Computed values

## tetragonal La2TiBiO6 (P4/mmm)
PBE results
remark: doubtful
density of states within about 0.2 eV of the Fermi level: 0.701 states/eV per atom
spin polarisation near the Fermi level: 44.05 %

## tetragonal Sr2RuNbO6 (P4/mmm), -1% uniaxial strain along [001]
PBE results
density of states within about 0.2 eV of the Fermi level: 0.267 states/eV per atom
spin polarisation near the Fermi level: 9.43 %
largest spin moment on one atom: 0.268 μB

## δ-TiH2 (Fm-3m)
r2SCAN results
density of states within about 0.2 eV of the Fermi level: 0.549 states/eV per atom
mean Fermi velocity: 1.989 10⁵ m/s

## tetragonal Pt2As (P4/nmm)
PBE results
density of states within about 0.2 eV of the Fermi level: 0.516 states/eV per atom